Calculations on MgN₄Zr₃ (space group #194) with DFT-r2SCAN yield a G of 153 GPa and an elastic modulus of 372 GPa.
With DFT-r2SCAN, we obtain for Ba₂HfO₆Sn (space group #123) a bulk modulus K of 165 GPa.
With r2SCAN+rVV10, we obtain for SbScZnZr₅ (space group #5) a net magnetization of 0.00 Bohr magnetons per atom.
With a learned potential, on slabs that it relaxed and DFT didn't, we obtain for YCuO2 (space group P63/mmc) (face: (1 0 12)) an area-weighted surface energy of the Wulff shape (MLIP-relaxed slabs, no DFT relaxation) of 1.15 J/m2, a Wulff area fraction of the main facet family from slabs relaxed with a machine-learning potential but not with DFT of 67 %, a Wulff shape flatness (MLIP-relaxed slabs, no DFT relaxation) of 1, an equilibrium crystal shape (ECS) elongation from MLFF-relaxed slabs without DFT relaxation of 1.64, a Wulff shape sphericity (MLIP-relaxed slabs, no DFT relaxation) of 0.87 and a contribution of {1 0 12} faces to the surface area of the equilibrium morphology (slabs optimised with a machine-learning force field, not DFT) of 0.00 %.
Calculations on AcBrS (space group #166) with r2SCAN+rVV10 yield an average volume per atom of 31.6 Å^3/atom.
With DFT-r2SCAN, we obtain for a (112)-oriented surface of GaInMn₂Ni₄ (space group #123) a WF of 4.62 eV.
With DFT-r2SCAN, we obtain for CuKNi₂O₆ (space group #63) a ρ_calc of 3.99 g cm⁻³, a formation energy ΔEcp relative to the most competing phases of -13 meV per atom and a cohesive energy per atom of 4.16 eV atom⁻¹.
With r2SCAN+rVV10, we obtain for Na2Th3Ge3 (space group P63/mcm) a ρ_calc of 7.67 g cm⁻³, a formation energy ΔEcp relative to the most competing phases of 173 meV per atom, a cohesive energy per atom of 4.69 eV atom⁻¹ and a DOS at EF of 0.26 per eV per atom.